Computed values

The reaction O-H* + TiBr4 → O-TiBr3* + HBr on methylated amorphous SiO2 with 2.8 × 10¹⁴ Si-CH3/cm² and 1.4 × 10¹⁴ OH/cm² (SiOCH model) (at a gas pressure of 10 Pa, in a 1.45 nm² simulation cell) was studied in transition-state theory on optB88-vdW//r²SCAN+rVV10 (remark: not checked against measurements; one patch of a glass that a learned potential made; the slab may have a lower form), where its Arrhenius activation energy of desorption of the gaseous product (250 °C) equals 0.31 eV and its log10 of the rate constant of desorption of the gaseous product in s⁻¹ (250 °C) equals 10.9.

The reaction Ru(dmbd)(CO)2* + H2 → Ru(dmbd)(CO)2(H2) (which leaves the surface) on β-Si3N4(0001) with 6.0 OH and 6.0 NH per nm², carrying the product of Ru(dmbd)(CO)3 → Ru(dmbd)(CO)2* + CO (1.50 nm² cell, gas at 10 Pa) was studied in transition-state theory on ωB97M-V//r²SCAN+rVV10 (remark: not checked against measurements; the slab has a lower form), where its Arrhenius activation energy of desorption of the gaseous product (250 °C) equals 0.51 eV and its log10 of the rate constant of desorption of the gaseous product in s⁻¹ (250 °C) equals 12.5.

Within transition-state theory on HSE06-D3(BJ)//r²SCAN+rVV10, the reaction [C4H10O3P]* + Ru(tmm)(CO)3 → [C4H10O3P]Ru(tmm)(CO)2* + CO (Ru(tmm)(CO)3 = tricarbonyl(trimethylenemethane)ruthenium) at a full inhibitor layer of butylphosphonic acid (bound by BuPO3H2 + OH* → PC4H10O3* + H2O; 3.3 per nm²), less one molecule per cell, on amorphous HfO2 with 6.7 OH per 100 Å² of surface (at a gas pressure of 10 Pa, in a 1.19 nm² simulation cell) (remark: not checked against measurements; one patch of a glass that a learned potential made; the separated products may be too high; with estimated vibrations) is found to have a Arrhenius activation energy of desorption of the gaseous product (250 °C) of 0.11 eV and a log10 of the rate constant of desorption of the gaseous product in s⁻¹ (250 °C) of 12.9.

The reaction O-H* + SiPh(OMe)3 → O-SiPh(OMe)2* + MeOH (SiPh(OMe)3 = trimethoxy(phenyl)silane) on amorphous Al2O3 with 7.2 OH per nm² (2.22 nm² cell, gas at 10 Pa) was studied in transition-state theory on ωB97M-V//r²SCAN+rVV10 (remark: not checked against measurements; one patch of a glass that a learned potential made; the slab has a lower form; with estimated vibrations), where its Arrhenius activation energy of desorption of the gaseous product (250 °C) equals 0.65 eV and its log10 of the rate constant of desorption of the gaseous product in s⁻¹ (250 °C) equals 10.3.